[PBE0-D3(BJ)] the gas-phase reaction Ga(mmp) → Ga + mmp, mmp: 1-methoxy-2-methyl-2-propoxo: shortest Ga-O distance to the leaving ligand in the reactant = 1.841 Å, longest Ga-O distance to the leaving ligand in the reactant = 2.495 Å, total Wiberg-Mayer bond order to the leaving ligand = 1.06, relaxed force constant of the bond that breaks = 240 N/m, Bader charge on the leaving ligand in the reactant = -0.69 e, electronic dissociation energy to unrelaxed fragments = 435 kJ/mol